First-principles data

an N dangling bond (backed by two Si) near the interface of Si3N4 on the polar faces of GaN, 2.5 Å into the amorphous Si3N4 from interface 2, the N face, (000-1), of GaN against Si3N4 by HISS (remark: one site in one model; shallow levels aren't counted) → lowest-energy charge state with the Fermi level at the GaN valence band edge 1 e, q(EF = E_CBM), GaN -1 e
N vacancy with added H near the interface of SiO₂ on the polar faces of GaN, 1.3 Å into the GaN from interface 1, the Ga face, (0001), of GaN against SiO2 by HISS (remark: one site in one model; shallow levels aren't counted; the passivant doesn't stay bonded at the defect; includes a wider rearrangement of the stack; its depth differs with its charge) → lowest-energy charge state with the Fermi level at the GaN valence band edge 4 e, q(EF = E_CBM), GaN 0.00 e
interstitial H in the near-interface region of a pseudomorphic Al₀.₅Ga₀.₅N/GaN(0001) heterostructure, 0.1 Å into the Al0.5Ga0.5N from interface 2, the N face, (000-1), of GaN against Al0.5Ga0.5N, bonded to 1 Ga + 1 N at charge +1, bonded to 2 Al + 1 Ga at charge -1 by DFT-HSE06 (remark: one site in one model; shallow levels aren't counted) → lowest-energy charge state with the Fermi level at the GaN valence band edge 1 e, q(EF = E_CBM), GaN -1 e
an N vacancy near the interface of HfO2 on GaN(0001), 4.1 Å into the GaN from interface 1, the Ga face, (0001), of GaN against HfO2, at a site bonded to 4 Ga by TASK (remark: one site in one model; shallow levels aren't counted) → lowest-energy charge state with the Fermi level at the GaN valence band edge 3 e, q(EF = E_CBM), GaN -1 e